Calculated properties

When a Pt interstitial in 4H-SiC (polytype: 4H, defect charge: -1, total spin: 1/2, approx. defect point group: C1) is calculated with hybrid DFT (HSE06), the net spin magnetization summed over all C sites is 0.39 electrons, the net spin magnetization summed over all Pt sites is 0.00 electrons and the net spin magnetization summed over all Si sites is 0.61 electrons.

We ran DD-PBE0 on HSE06 geometries on La replacing Zr next to C replacing O in monoclinic ZrO₂ in #14 (S = 1/2 center of charge 0 and roughly C1 symmetry, on the O site coordinated by 4 Zr at 2.21 Å on average) and found that its net spin magnetization summed over all C sites is 0.58 electrons, its net spin magnetization summed over all La sites is 0.03 electrons, its net spin magnetization summed over all O sites is 0.31 electrons and its net spin magnetization summed over all Zr sites is 0.09 electrons.